LiNa2SSe3Ta (Cm) was studied in sX-LDA, where its theoretical bandgap equals 3.2 eV.

ZrTaAlC (P63mc) was studied in PET-MAD-S 1.6 (machine-learned potential), where its B_0 equals 135 GPa.

AlF6Sb (R-3) was studied in HSE, where its B_0 equals 15 GPa.

BCu2InSe2Te2 (P1) was studied in HISS, where its theoretical bandgap equals 2.1 eV.

ordered AlP0.4As0.2Sb0.4 (R3m) was studied in r²SCAN, where its ΔE_f equals -0.5 eV/atom.

MgCdZnS3 (Cm) was studied in PBEsol+U, where its theoretical minimum direct band gap equals 1.996 eV.

Within r2SCAN+D3(BJ)+SOC, CuIn2Pd (P-3m1) is found to have a volume per atom of 19 Å3/atom.

Within r²SCAN, CrB-type GeY (biaxial ε_∥ = +0.8%, (001) plane) is found to have a maximum first-shell bond length around germanium of 3.236 Å and a lattice strain Δd/d_0 of the (001) planes of -0.486 %.

C3NbVW (I4mm) (uniaxial strain ε = +1.5% along [100]) was studied in vdW-DF-C09, where its theoretical bandgap equals 0.0 eV.

Pb3Se4Sn (R-3m) (biaxial ε_∥ = -2%, (0001) plane) was studied in GFN1-xTB (tight binding) (remark: without LO-TO splitting), where its highest Γ-point phonon frequency equals 206 cm^-1.

Within r2SCAN+D3(BJ)-ATM, MgTi5 (P-6m2) (at a pressure of 15 GPa) is found to have a volume per atom of 16 Å3/atom.

AsCu2GeY (I4mm) (constrained to the YRu2GeAs lattice) was studied in GGA-PBEsol (remark: without LO-TO splitting), where its highest Γ-point phonon frequency equals 260 cm^-1.